Simulation summary

With r2SCAN+rVV10, we obtain for one hydrogen atom on free-standing single-layer hexagonal BN containing a single boron vacancy (at the landing position) a computed Γ-point band gap (71-atom sheet supercell) of 1.51 eV.
Calculations on a single HCl molecule on a free-standing h-BN monolayer containing a ten-atom hole of two fused rings, with one H on each of its 8 rim atoms (the relaxed defect's two sides differ, and one is called the upper, in its physisorption well on the upper side on the way in) with HSE06-D3(BJ) on r2SCAN+rVV10 geometries yield a computed Γ-point band gap (94-atom sheet supercell) of 5.67 eV.
Calculations on one Ar atom on a free-standing trigonal prismatic (1H) WSe2 monolayer with one top-plane Se atom removed (upper-face physisorption minimum) with HSE06-D3(BJ) on r2SCAN+rVV10 geometries yield a computed Γ-point band gap (80-atom sheet supercell) of 1.74 eV.
With HSE06-D3(BJ) on r2SCAN+rVV10 geometries, we obtain for the system of one C atom and a single unsupported 1H-WS2 sheet without defects (in its deepest site) (remark: a lower state that displaces an atom of the sheet isn't counted) a computed Γ-point band gap (81-atom sheet supercell) of 2.42 eV.